Calculated properties

Calculations on EuZn2P2 [P-3m1] with r2SCAN+U, with Eu²⁺ and U = 5 eV yield a lowest empty 4f level in r2SCAN+U of 8.8 eV and an uppermost filled 4f level position calculated with r2SCAN + Hubbard U of -1.3 eV.
Calculations on tetragonal EuIO₄Sb₂ [P4/mmm] with DFT (PBEsol) yield a Hubbard-I promotion energy of an f electron into empty conduction states of 7.8 eV.
Calculations on Cs$_{3}$PO$_{3}$S [P2$_{1}$/m, No. 11] with G0W0 with the Bethe-Salpeter equation (from r2SCAN) yield a calculated G0W0+BSE optical gap of 5.38 eV, a G0W0-BSE energy of the first direct exciton of 5.38 eV and a calculated E$_{b}$ of the optical-gap exciton of 0.91 eV.
With DFT (PBE), we obtain for PbPdF6 [R-3] a density of 5.40 g/cm^3 and an E$_{coh}$ per atom of 3.30 eV/atom.